fluorinated anatase TiO2(101) at an F density of 10.3 per nm², reaction TiCl2* + F* + SiCl4(g) → TiCl3* + SiFCl3(g) at a top Ti atom (originally bonded to 4 O and 2 F), periodic surface cell, 1.16 nm² in area; ωB97M-V//r²SCAN+rVV10 (remark: not checked against measurements; a state may be metastable); reaction energy of the ligand's uptake 1.01 eV
the gas-phase ligand exchange ZnCl2 + Si2H6 → ZnHCl + SiH3SiH2Cl; transition-state theory with Eckart tunneling on PBE0-D3(BJ)//ωB97X-D3(BJ) (remark: not checked against measurements); log10 of the rate constant in cm³ molecule⁻¹ s⁻¹ (100 °C, high-pressure limit) -25.0; log10 of the rate constant in cm³ molecule⁻¹ s⁻¹ (200 °C, high-pressure limit) -22.5; log10 of the rate constant in cm³ molecule⁻¹ s⁻¹ (300 °C, high-pressure limit) -20.9; log10 of the rate constant in cm³ molecule⁻¹ s⁻¹ (400 °C, high-pressure limit) -19.7
gas-phase reaction Se(vinyl)Cl → SeCl + vinyl; a collision-limit estimate on CCSD(T)//PBE0-D3(BJ) (remark: not checked against measurements); log10 of an upper bound on the high-pressure rate constant in s⁻¹ (200 °C) -14.7; log10 of an upper bound on the high-pressure rate constant in s⁻¹ (300 °C) -9.0; log10 of an upper bound on the high-pressure rate constant in s⁻¹ (400 °C) -5.0
Cl_Ni substitutional defect at the Σ11 (113) symmetric [1-10]-tilt grain boundary in fluorite NiSi2, one segregated atom for every 0.72 nm² of boundary; RPBE (remark: not checked against measurements; the solute relaxes over 1 Å off that site); segregation energy from a substitutional site in bulk NiSi2 (negative if bound) (most stable site) -2.31 eV
polar orthorhombic (Pca21) HfO2, (101) film at +2% biaxial strain, single domain, axis 1 the long one and 3 along the polarization as counted from fluorite; r²SCAN+rVV10 (remark: not checked against measurements); piezoelectric constant d33,f of a clamped film (along its normal) -2.49 pm/V
Si, substitutional Nb, charge 0, spin 1/2, about D2d symmetry, nucleus: Si with 4 Si at 2.35 to 2.36 Å, 7.7 Å from the atom with the most spin, mean of 8 alike; hybrid DFT (HSE06) (remark: the isotropic part lacks core polarization); isotropic ²⁹Si hyperfine coupling a -0.98 MHz; axial ²⁹Si hyperfine coupling b (A∥ = a + 2b) 0.07 MHz
the aqueous reaction CH3C(O)OOH + GeH4 → CH3COOH + GeH3(OH), undissociated molecules at 1 mol/L in pure water, no explicit solvent; ωB97M-V/SMD//B3LYP-D4 (remark: checked against only a few measurements); Gibbs energy of reaction at 25 °C -359.3 kJ/mol; electronic energy of reaction -366.9 kJ/mol
La–Y co-doped polar o-phase Hf0.5Zr0.5O2 (Pca2_1) with La on 3.12% and Y on 3.12% of cation sites, compensated by vacancies on 1.56% of O sites, stress-free, single Hf15Zr15LaYO63 special quasirandom structure, collective polarization reversal through the Pbcm intermediate with oxygen crossing the cation planes; DFT-LDA (remark: the same calculation in r2SCAN+rVV10 missed its lab check; real films switch at far lower fields); intrinsic coercive field from the path's steepest slope (forward) 17.0 MV/cm; intrinsic coercive field from the path's steepest slope (backward) 17.6 MV/cm